The (11-20) surface of CoNiCu2 (space group R-3m) (4.9 Å film) was studied in optB88-vdW (remark: doubtful: it includes the strain energy of another functional's geometry), where its surface energy per unit area equals 2.39 J/m2.